DFT results

Calculations on the (110) surface of NaAuC2 (P4/mmm) (13.1 Å film) with TASK yield an electron affinity (EA) of 3.16 eV.

With HISS, we obtain for the CdSn4Se5 (100) surface (I4/m) (9.3 Å film) a calculated band gap of 1.17 eV.

Calculations on the (100) surface of MgZnO2 (P-4m2) (11.3 Å film) with LDA yield an electron affinity (EA) of 4.09 eV.

With PET-OMat-S (machine-learned potential), we obtain for cementite-type Cr3C a cell volume per atom of 9.7 Å³ per atom.

Calculations on calcium at the magnesium position in MgNiIn5 (P4/mmm) (1 in 4) with PBEsol yield an energy of substitution of -1.43 eV.

Experiment gives GaP0.2As0.8 (alloy, F-43m) a band gap of 1.67 eV (polycrystal, 1e+17 carriers per cm³, 300 K, direct, electroreflectance). With r²SCAN, we obtain for the Ga5PAs4 (100) surface (Imm2) (7.9 Å film) a calculated direct band gap of 1.353 eV.

Calculations on neutral interstitial hydrogen in LiF2H (P63/mmc) (32-atom cell) with PBEsol yield a calculated energy gap between occupied and unoccupied states of 2.737 eV.

Calculations on the Ta8Rh (110) surface (I4/mmm) (13.6 Å film) with r²SCAN yield an avg. NN distance rNN of 2.773 Å, a z_max − z_min of the slab's atomic positions of 11.33 Å and a minimum interatomic distance of 2.692 Å.

With TASK, we obtain for a neutral Sn-on-Mg antisite (14-fold site) in BaMg6Sn2 (P4/mmm) (36-atom cell) an electronic DOS in a window of about ±0.4 eV centered on the Fermi energy of 0.268 states/eV per atom.

Calculations on BaIrO3 (C2/c) with HSEsol yield an electronic DOS in a window of about ±0.4 eV centered on the Fermi energy of 0.409 states/eV per atom.

Calculations on the Pd4Ag (001) surface (Immm) (6.9 Å film) with HSE06 yield a work function of 5.06 eV.

With HSE06, we obtain for the VNiGe (110) surface (Pnma) (4.6 Å film) (remark: doubtful: it includes the strain energy of another functional's geometry) a surface energy γ of 1.80 J m-2.

With r2SCAN-L, we obtain for gold at the copper position in Ca4Cu (Pm-3m) (1 in 8) (remark: doubtful) an electronic DOS in a window of about ±0.4 eV centered on the Fermi energy of 1.033 states/eV per atom.

Calculations on Th2NBiO (I-4m2) with MACE-MPA-0 (machine-learned potential) yield a cell volume per atom of 21.5 Å³ per atom.

With HSEsol, we obtain for a neutral vanadium-on-tellurium antisite defect in Cu3VS2Te2 (Cmm2) (32-atom cell) a calculated largest gap near EF of 0.866 eV, a calculated energy gap between occupied and unoccupied states of 0.866 eV, a net magnetic moment of the simulation cell (spin only) of 5 Bohr magnetons and a largest single-site spin moment (m_max) of 3.177 Bohr magnetons.

Calculations on a neutral gallium-on-arsenic antisite defect in CuPt-ordered Ga2PAs (R3m) (28-atom cell, from the pure elements) with PBEsol+D3(BJ) yield a defect formation enthalpy ΔHf of 2.23 eV.

Calculations on TaCo2Te3 (P21/m) with rev-vdW-DF2 yield an electronic DOS in a window of about ±0.4 eV centered on the Fermi energy of 0.844 states/eV per atom, a spin polarization near the Fermi level of -19.46 % and a largest single-site spin moment (m_max) of 1.112 Bohr magnetons.

With TASK, we obtain for the (001) surface of V2Pd5 (C2/c) (3.5 Å film) a magnetization M of 0.82 μ_B/atom.

With HSE06, we obtain for Co3RhAs4P4 (P1) a Co–neighbour distance averaged over the 7 closest atoms of 2.343 Å.

Calculations on K3YCl6 (R-3) with WC (remark: doubtful) yield an electron band mass of 3.42 m0.

With MACE-MPA-0 (machine-learned potential), we obtain for the MgTm (110) surface (Pm-3m) (5.4 Å film) a surface energy γ of 0.84 J m-2.

With r²SCAN, we obtain for the CaY2Cu6 (10-10) surface (P6/mmm) (18.8 Å film) a surface energy γ of 1.39 J m-2.

With HSE06, we obtain for the Sc7Co2Se2 (010) surface (Imm2) (6.9 Å film) a calculated band gap of 0.00 eV.

Calculations on a (110)-oriented film of Ca2PdAu (about 10 Å thick, with Sc for the outermost Ca) with HSE06 yield an electronic DOS in a window of about ±0.2 eV centered on the Fermi energy of 0.613 states/eV per atom.

Calculations on O substituting for N in InGaNSb (Pmn21) (1 in 8) with r²SCAN yield an energy of substitution of -2.03 eV.

With HSE06, we obtain for silver at the gold position (next to 1 Au, 4 Bi, 4 Cu and 1 Sn) in Au2Cu2SnBi (I4mm) (1 in 10) an energy of substitution of 0.35 eV.

Calculations on a (100)-oriented film of MgLaY (about 8 Å thick, with In for the outermost Mg) with HSE12s+SOC (remark: doubtful: this k-mesh is coarse for a metal) yield a work function of 3.37 eV.

With HISS, we obtain for a (11-20) film of Y2PtAs2 (about 8 Å thick (on the ordered crystal's own axes)) a calculated direct band gap of 0.524 eV.

With HSE06+D3(BJ), we obtain for AsPTe3 (C2/m) a calculated band gap of 0.28 eV.

Calculations on the (101) surface of Y5CuGa4 (P4/mmm) (3.4 Å film) with PBEsol yield a surface energy γ of 1.40 J m-2.

With HSE06, we obtain for Ge substituting for Cu in CuAl2O4 (Fddd) (1 in 4) (remark: doubtful: the cells may differ in a second way, such as a distortion that only some of them made, so their differences needn't come from the stated change) an electronic DOS in a window of about ±0.4 eV centered on the Fermi energy of 0.088 states/eV per atom.

With N12-SX, we obtain for InGa2N2As (P3m1) a calculated energy gap between occupied and unoccupied states of 0.000 eV.